DFT results

| Crystal | Space group | Theory | V/N [Å³/atom] |
|---|---|---|---|
| tetragonal intermetallic Ti3Mn2Cu | P4/mmm, #123 | r2SCAN | 14 |
| tetragonal intermetallic Sc5Co2Cu | I4/mcm, #140 | r2SCAN | 18 |